First-principles data

Mg4FeSTe4 (I-4)
functional: PET-OMat-S (machine-learned potential)
frequency of the lowest Γ-point optical mode (negative values denote imaginary frequencies): 60.70 1/cm

WNi7 (P-6m2)
functional: GGA-PBEsol
density: 11.27 g/cm3
average nearest-neighbor distance: 2.473 Å
lattice parameter a: 4.996 Å
c-axis lattice parameter: 4.054 Å
average W-site bond length (12 nearest neighbors): 2.500 Å

Cu2ZnGeSTe3 (Aem2)
functional: PET-MAD-S 1.6 (machine-learned potential)
atomic volume: 25 Å^3/atom

C32H34N2O2Te2 (P-1)
functional: rVV10
atomic volume: 9 Å^3/atom

CrBiS2 (C2/m)
functional: HSE
formation energy from the elements: -0.7 eV atom⁻¹

Pt2Al (Pnma), +2.4% (010) biaxial strain
functional: EAM (force field)
remark: doubtful: it relaxed to a cell whose proportions differ from the given one's by over 8%
atomic volume: 15 Å^3/atom

NaCdI3 (R-3), +2% (0001) biaxial strain
functional: HSE06+BSE
BSE refractive index at 589 nm: 2.395

Cd2Hg2SeTe3 (Fmm2)
functional: HSE
atomic volume: 34 Å^3/atom

Zr3NbMn4 (Pmmm)
functional: MACE-MPA-0 (machine-learned potential)
bulk modulus B_0: 131 GPa

gamma-TeO2 (P212121), -2% uniaxial strain along [001]
functional: SG4
directionally averaged hole effective mass (harmonic mean): 2.693 m0
median optical transition energy: 5.929 eV
strain-induced change in total energy: 0.990 meV atom⁻¹
uniaxial stress σ (positive in tension): -0.821 GPa

ordered CdS0.25Se0.25Te0.5 (C2/m)
functional: PET-OMat-S (machine-learned potential)
frequency of the lowest Γ-point optical mode (negative values denote imaginary frequencies): -38.83 1/cm

Ni6IrCo (P4/mmm)
functional: GGA-PBEsol
electronic DOS in a window of about ±0.2 eV centered on the Fermi energy: 1.701 states/eV per atom
spin polarization near E_F: -50.62 %
highest spin moment of any atom: 1.743 μB
E_MAE (easy axis > 0): 0.241 meV atom⁻¹
volumetric magnetocrystalline anisotropy K_mc (positive for easy axis, negative for easy plane): 3.522 MJ/m³
orbital moment m_orb of the most strongly magnetic element: 0.106 μB

Sn6GeC5 (P3m1)
functional: optB88-vdW
electronic DOS in a window of about ±0.4 eV centered on the Fermi energy: 0.305 states/eV per atom

CuAl2S3I (Cm), uniaxial [100] strain of +4.5%, laterally clamped
functional: HSE
average nearest-neighbor distance: 2.322 Å
d_min(I–first shell): 2.521 Å
d_max from I to its first coordination shell: 2.744 Å

AlB2-type MnB2
functional: PBEsol+DMFT
highest long-lived on-site d-electron moment in the paramagnetic (PM) phase: 1.826 μB
largest unscreened (instantaneous) d-shell local moment: 2.501 μB

Cs2PbHfSe4 (P2/m)
functional: r2SCANh
atomic volume: 32 Å^3/atom

Li2BeSnSe4 (I-4), at 0.5 GPa
functional: PET-MAD-S 1.6 (machine-learned potential)
atomic volume: 23 Å^3/atom

CuCo4NiGa2 (R-3m)
functional: SevenNet-l3i5 (machine-learned potential)
frequency of the lowest Γ-point optical mode (negative values denote imaginary frequencies): 98.26 1/cm

ordered Ba0.8Ca0.2O (I4/m)
functional: r²SCAN
remark: doubtful
average electron effective mass: 0.55 m0

ordered In0.75Ga0.25Te0.25Se0.5S0.25 (P2/m), [100]–[010] shear strain: +2.25%
functional: HSE06+D3
average nearest-neighbor distance: 2.565 Å
d_min(S–first shell): 2.416 Å
d_max from S to its first coordination shell: 2.578 Å

Fe10CoPd (C2/m), [010] axis strained uniaxially by +1%
functional: PET-OMat-S (machine-learned potential)
atomic volume: 12 Å^3/atom

K2ScTlCl6 (R3), R3 atomic arrangement with 30% mixed pairs
functional: PET-OMat-S (machine-learned potential)
atomic volume: 33 Å^3/atom

Cd2GeSiN4 (I-42m), on the lattice of Zn2GeSiN4
functional: LDA
average electron effective mass: 0.25 m0

Sn2Te3 (R-3m), +2.4% biaxial strain in the (0001) plane
functional: LDA
atomic volume: 31 Å^3/atom